DFT results

r2SCAN+rVV10 gives an adatom of H on free-standing monolayer WS2 (2H) under 4% biaxial tension (remark: depends on the cell's size; the same atoms are lower as another defect; not checked against measurements) a defect formation energy in the neutral charge state, with the chemical potential set by H2 gas of 1.58 eV.

r2SCAN+rVV10 gives bromine ad-atom on a single freestanding sheet of 2H-phase WSe2 (remark: not checked against measurements) a ΔHf (neutral, Δμ_Br = 0, bulk Br reference) of 0.65 eV.